Calculations on titanium-doped HfO2 in the polar Pca2_1 phase, Ti on 25% of cation sites (zero stress, one Hf24Ti8O64 SQS supercell, coherent switching path through the t-phase) with LDA (remark: the same calculation in r2SCAN+rVV10 missed its lab check; the tetragonal structure is no minimum here, so the path may pass by others; real films switch at far lower fields) yield a forward intrinsic coercive field (maximum-slope estimate from the switching path) of 15.4 MV/cm and an intrinsic coercive field from max. dE/dP along the path, backward switching of 13.1 MV/cm.
With r²SCAN+rVV10 with spin–orbit coupling, we obtain for O adatom on a freestanding 1T-phase PtS2 monolayer (remark: such values missed their lab check) a (0/+1) thermodynamic transition level above the valence band edge of -0.35 eV, a (0/+1) thermodynamic transition level below the conduction band edge of 2.37 eV, a defect level ε(+1/0) with respect to the vacuum level of -6.95 eV, a (-1/0) thermodynamic transition level above the valence band edge of 2.35 eV, a (-1/0) thermodynamic transition level below the conduction band edge of -0.33 eV and a defect level ε(0/-1) with respect to the vacuum level of -4.25 eV.
Calculations on an O atom (bonded to 3 In and 1 Zn; 3.47 Å from the defect) at interstitial H (charge +1; as a hydroxyl; nearest metals Zn at 2.4 Å, In at 2.7 Å, In at 2.9 Å, In at 2.9 Å and In at 2.9 Å) in a-InGaZnO (In:Ga:Zn = 5:1:3) with HSE06 on r²SCAN geometries (remark: such values missed their lab check; a learned potential made the glass; includes a lasting rearrangement of the glass) yield a ¹⁷O quadrupole coupling constant (C_Q) of -2.54 MHz.
With DD-PBE0 on HSE06 geometries, we obtain for the V_{O}–V_{O} center in monoclinic HfO2 (charge -3, spin 1/2, on the O site with 4 Hf at a mean 2.20 Å and the O site with 4 Hf at a mean 2.20 Å, about Ci symmetry, nucleus: Hf with 5 O at 2.09 to 2.38 Å, 3.17 Å from the atom with the most spin, mean of 2 alike) an atomic spin population (Voronoi partitioning) of 0.117 electrons.
With r²SCAN-D4/SMD//B3LYP-D4, we obtain for the aqueous cleavage of the Si-O bond of SiF3-OSi(OH)F2 (a cluster model of SiO2) by OH⁻ (3 further explicit waters, etchant at 1 mol/L, an alternative to the lowest path found, associative path) (remark: this method missed its lab check; rough, as a constrained structure stands in for a saddle) an activation free energy at 25 °C (largest rise from the reactants or any earlier minimum) of 60.2 kJ/mol.
With ωB97M-V//ωB97X-D3(BJ), we obtain for the gas-phase dissociative electron attachment e⁻ + ScCp → Sc + Cp⁻ (remark: not checked against measurements) a minimum energy thermochemically required for the reaction at 0 K of 1.64 eV.
With transition-state theory on optB88-vdW//r²SCAN+rVV10, we obtain for the reaction AsH3 → AsH2* + H* (with the H going to the surface's O, opening one of the surface's Si-O bonds) on methylated amorphous SiO2 with 2.8 × 10¹⁴ Si-CH3/cm² and 1.4 × 10¹⁴ OH/cm² (SiOCH model) (A = 1.45 nm², P = 10 Pa) (remark: r2SCAN+rVV10 missed its lab check on sticking probabilities; a lower path may exist; one patch of a glass that a learned potential made; the product can fall back, so it assumes a further step that takes 1 s; the slab may have a lower form; with estimated vibrations) a base-10 logarithm of the per-site net rate in s⁻¹ at 150 °C, assuming no competing reactions of -29.5, a base-10 logarithm of the per-site net rate in s⁻¹ at 250 °C, assuming no competing reactions of -26.4, a base-10 logarithm of the per-site net rate in s⁻¹ at 350 °C, assuming no competing reactions of -24.3 and a base-10 logarithm of the per-site net rate in s⁻¹ at 450 °C, assuming no competing reactions of -22.8.
With optB88-vdW//r²SCAN+rVV10, we obtain for tetrakis(dimethylamido)hafnium adsorbed on a full inhibitor layer of benzotriazole (bound by benzotriazole → C6H5N3*; 1.9 per nm²) on clean Ru(0001) surface (1.57 nm² surface unit cell) (remark: not checked against measurements) an adsorption energy for molecular (undissociated) adsorption, negative if favorable of -1.30 eV.
Calculations on a Ga atom (bonded to 4 O; 2.53 Å from the defect) at an O vacancy holding one H (charge -1; as H on metal; the missing O was bonded to 2 Ga and 1 Zn; nearest metals Ga at 1.4 Å, Ga at 1.4 Å, Zn at 1.9 Å, Ga at 3.8 Å and In at 3.8 Å) in low-density amorphous InGaZnO4 (5.24 g/cm³) with HSE06 on r²SCAN geometries (remark: such values missed their lab check; a learned potential made the glass; metals trap two of the electrons, and in HSE06 such forms are almost never as stable as charge +1) yield a ⁷¹Ga quadrupole coupling constant (C_Q) of -16.1 MHz.
With HSE06 (relaxed in HSE06), we obtain for amorphous indium gallium oxide (1:1 In:Ga) with one O replaced by F (on O site, pre-defect bond distances 2.02 Å to Ga and 2.09/2.17/2.33 Å to In, E_C − E_F = 0, w.r.t. ½F2 and ½O2) (remark: a learned potential made the glass; not checked against measurements; one site in one model) a ΔE_f (charge +1) of -0.35 eV.
Calculations on the N-N pair (interstitial N) in Cu in Fm-3m (108-site supercell) with RPBE on rescaled r²SCAN geometries (remark: not checked against measurements; only an order of magnitude, with no vibrational entropy) yield a log10 of the equilibrium association constant K = [XY]/([X][Y]) in dilute solution at 100 °C (pair and free-solute concentrations per host atom) of 2.4 and a log10 of the equilibrium association constant K = [XY]/([X][Y]) in dilute solution at 400 °C (pair and free-solute concentrations per host atom) of 1.5.
Calculations on an unsupported (111) film with a thickness of 1.18 nm, made of Al3Sc in Pm-3m (5-atomic-layer slab, ordered Cl adsorption on the top side at a coverage of 3.5 × 10¹⁴ atoms/cm²) with RPBE on rescaled r²SCAN geometries (remark: not checked against measurements) yield an E_ads per Cl atom (vs. ½ Cl2, negative = exothermic, ZPE excluded) of -2.17 eV.